Calculated properties

Ca3HgF8 [Pm-3m] | r2SCAN + spin-orbit coupling | magnitude of the valence-band spin splitting: 0.00 meV | spin-splitting coefficient α_VB: 0.00 eV Å | spin splitting Δ_CB: 0.00 meV | conduction-band spin-splitting coefficient α: 0.00 eV Å
Rb4CaCd3Cl12 [Im-3m] | r2SCAN + spin-orbit coupling | magnitude of the valence-band spin splitting: 0.00 meV | spin-splitting coefficient α_VB: 0.00 eV Å | spin splitting Δ_CB: 0.00 meV | conduction-band spin-splitting coefficient α: 0.00 eV Å
C16H10N4O5 [C2/c] | r2SCAN + spin-orbit coupling | magnitude of the valence-band spin splitting: 0.00 meV | spin-splitting coefficient α_VB: 0.00 eV Å | spin splitting Δ_CB: 0.00 meV | conduction-band spin-splitting coefficient α: 0.00 eV Å
ScNb3(PO4)6 [R3] | r2SCAN + spin-orbit coupling | magnitude of the valence-band spin splitting: 0.00 meV | spin-splitting coefficient α_VB: 0.06 eV Å | spin splitting Δ_CB: 27 meV